Computed values

Compound & Case & Method & Remark & Trap level E_t − E_v (+/0) [eV] & ∂(ε(+1/0) − E_VBM)/∂P [meV/GPa] & d(E_C − E_T)/dp, +1/0 level [meV/GPa] \\
\hline
4H-SiC & substitutional Y on the Si site, in its lowest form at each charge & DD-r2SCAN & the spin is unsure; not checked against measurements & 0.40 & 3 & 0 \\